SiH₄* dissociation to SiH₃* + H* on O/Mo(110) with 8.0 O atoms/nm², 1.12 nm² cell / rev-vdW-DF2 (remark: this method missed its lab check on clean surfaces' barriers; the layer rearranges into a higher form than its reference, and a lower one may exist; the top lies below the separated reactants or products) / apparent activation energy relative to the gas-phase reactant -1.95 eV